Compound, Symmetry, System, Functional, Remark, Result
beta-Si3N4, P63/m, "B on Si's site next to a vacancy of N, charge +2, on the N site with 3 Si at 1.73 Å", DFT-r2SCAN, such values missed their lab check, "initial-state chemical shift of the nitrogen 1s binding energy for one atom 3.9 Å from the centre of the defect, referenced to the perfect lattice 1.85 eV"
wurtzite AlN, #186, "substitutional silicon impurity at the aluminum site, charge state +1", DFT-r2SCAN, such values missed their lab check, "initial-state ΔE_B(N 1s), defective minus perfect crystal, for a single atom 1.8 Å from the defect centre (lower signed value of 2 site types there) 1.21 eV; mean N 1s BE shift vs. defect-free bulk in the initial-state approximation (3 atoms 1.8 Å from the defect centre, higher-valued of 2 groups at this distance) 1.27 eV; initial-state chemical shift of the nitrogen 1s binding energy for one atom 3.1 Å from the centre of the defect, referenced to the perfect lattice 0.42 eV"
wurtzite GaN, P63mc, "N on Ga's site, charge 0", DFT-r2SCAN, such values missed their lab check, "initial-state chemical shift of the nitrogen 1s binding energy for one atom 0.0 Å from the centre of the defect, referenced to the perfect lattice 3.43 eV; initial-state N 1s core-level shift (CLS) in binding energy vs. pristine bulk, mean over 2 atoms 1.5 Å from the defect centre 1.49 eV; initial-state chemical shift of the nitrogen 1s binding energy for one atom 1.6 Å from the centre of the defect, referenced to the perfect lattice 1.48 eV; initial-state chemical shift of the nitrogen 1s binding energy for one atom 2.7 Å from the centre of the defect, referenced to the perfect lattice -1.76 eV; initial-state chemical shift of the nitrogen 1s binding energy for one atom 3.1 Å from the centre of the defect, referenced to the perfect lattice -0.14 eV"
Si₂N₂O, #36, "defect pair of antisite oxygen on the nitrogen sublattice and a nitrogen vacancy, charge state 0", DFT-r2SCAN, such values missed their lab check, "initial-state ΔE_B(N 1s), defective minus perfect crystal, for a single atom 3.6 Å from the defect centre (lower signed value of 2 site types there) 0.02 eV; N 1s BE shift vs. defect-free bulk in the initial-state approximation (single atom 3.6 Å from the defect centre, higher-valued of 2 environments at this distance) 0.19 eV; initial-state chemical shift of the oxygen 1s binding energy for one atom 3.8 Å from the centre of the defect, referenced to the perfect lattice 0.07 eV; initial-state chemical shift of the nitrogen 1s binding energy for one atom 4.1 Å from the centre of the defect, referenced to the perfect lattice -0.01 eV; initial-state chemical shift of the nitrogen 1s binding energy for one atom 4.2 Å from the centre of the defect, referenced to the perfect lattice 0.03 eV; initial-state chemical shift of the nitrogen 1s binding energy for one atom 6.1 Å from the centre of the defect, referenced to the perfect lattice -0.25 eV"